Simulation summary

When Bi3RuTi2O9 (space group C2/m) is calculated with BEEF-vdW, the mean density of states in a window of roughly ±0.4 eV centred on E_F is 0.360 states/eV per atom.

We ran PBEsol on Ti4CoNi8Al3 (space group P4/mmm) (at 8 GPa) and found that its mean density of states in a window of roughly ±0.4 eV centred on E_F is 0.982 states/eV per atom, its DOS spin polarization near E_F is -15.84 % and its highest spin moment of any atom is 1.699 μ_B.